Computed values

Crystal  Symmetry  System  Method  Remark  Result  lab value
Mg2ZnCdO4  P-4m2  +1% uniaxial strain along [110]  PBE+D3  doubtful  harmonic average of the effective mass of holes over crystal directions 0.735 m_e  -
Na2LaYO4  C2/m  -  r2SCAN  -  harmonic average of the effective mass of holes over crystal directions 1.525 m_e  -
tetragonal titanium dioxide  P4_2nm  -  revPBE  -  harmonic average of the effective mass of holes over crystal directions 2.894 m_e  TiO2 (anatase, I41/amd): hole mass = 0.8 m_e (298 K)
cubic aluminum antimonide  F-43m  +2% equibiaxial strain in (111)  PBE  -  harmonic average of the effective mass of holes over crystal directions 0.153 m_e; energy relative to the unstrained structure 8.017 meV/atom; mean in-plane stress (negative in compression) 2.065 GPa  unstrained AlSb (F-43m): hole mass = 0.4 m_e (mean value)
rhombohedral GaInS2  R3m  -  PBE+D3(BJ)  -  harmonic average of the effective mass of holes over crystal directions 0.306 m_e; arithmetic mean of the Voigt and Reuss shear moduli 19.49 GPa; Hill-averaged Young's modulus 48.40 GPa; elastic tensor component C11 89.31 GPa; elastic tensor component C12 25.84 GPa  -
HfGeSiN4  Pm  -  PBE  -  harmonic average of the effective mass of holes over crystal directions 1.514 m_e  -
trigonal Al3Ga5N8  P3m1  -  r²SCAN+rVV10  -  harmonic average of the effective mass of holes over crystal directions 0.804 m_e  -
tetragonal MgKCsSe2  P-4m2  -  r2SCAN  doubtful  harmonic average of the effective mass of holes over crystal directions 1.508 m_e  -